## RhIn2 [P4/mmm], on the lattice of CoIn2
DFT-r2SCAN results
electronic density of states near the Fermi level (within about 0.2 eV): 0.409 states/eV per atom
mean carrier speed at the Fermi energy: 8.451 10⁵ m/s
direction-averaged ω$_{p}$: 6.759 eV
basal-plane Drude plasma energy ħω_p: 7.429 eV
free-carrier plasma energy in the c direction: 5.165 eV
product of resistivity and electron mean free path, averaged over directions: 10.20 10⁻¹⁶ Ω m²

## hexagonal Al1 Cd2 [P$\bar{6}$2m]
HISS results
remark: doubtful: differences from other cells or methods may come from unequal k-meshes, smearings or other settings
electronic density of states near the Fermi level (within about 0.2 eV): 0.242 states/eV per atom